Calculated properties

crystal, space group, system, method, remark, surface formation energy [J/m2]
hexagonal Al3Cu2PtZr3 (10-10) surface, "P-62m, #189", 22.7 Å slab, MACE-MPA-0 (machine-learned potential), -, 1.9
tetragonal PtWNb6 (100) surface, "I4/mmm, #139", 9.2 Å slab, r2SCAN, -, 2.4
tetragonal Au4PtY5 (110) surface, "P4/mmm, #123", 10.0 Å slab, r2SCAN, -, 1.1
β-cristobalite-type germanium dioxide (110) surface, "I-42d, #122", 7.2 Å slab, SevenNet-0 (machine-learned potential), -, 1.3
tetragonal PdLaGeP (100) surface, "P4/nmm, #129", 10.4 Å slab, vdW-DF-cx, doubtful: it includes the strain energy of another functional's geometry, 1.4
rhombohedral Al4Pt2Ru (10-11) surface, "R-3m, #166", 10.8 Å slab, LDA, doubtful: it includes the strain energy of another functional's geometry, 2.0
trigonal Sn6CuAu5 (11-20) surface, "P-31m, #162", 11.2 Å slab, MACE-MPA-0 (machine-learned potential), -, 0.5
CaMgYZn, F-43m, "(110) surface, 10.4 Å film", HSE06, doubtful: it includes the strain energy of another functional's geometry, 0.8
NbCo, Pnma, "(010) surface, 7.9 Å film", mBEEF, doubtful: it includes the strain energy of another functional's geometry, 2.6
orthorhombic InPt5 (010) surface, "Cmmm, #65", 17.9 Å slab, PET-OMAD-S (machine-learned potential), -, 2.0
monoclinic cesium tetrafluoroarsenate(III) (CsAsF4), "C2, #5", "(100)-oriented surface, 11.4 Å slab", HSEsol+SOC, doubtful: it includes the strain energy of another functional's geometry, 0.1
trigonal Cd6SSe5 (10-10) surface, "P31m, #157", 12.8 Å slab, r2SCAN, -, 0.3